Sc3HfAs4 in Cmmm was studied in DFT-r2SCAN, where its zz component of the Hf electric-field-gradient tensor in its principal axis system equals 2.19 ×10²¹ V/m², its quadrupole asymmetry parameter for hafnium equals 0.68, its magnitude of e²qQ/h at the Hf site equals 178 MHz and its highest-frequency Hf NQR line equals 36.4 MHz.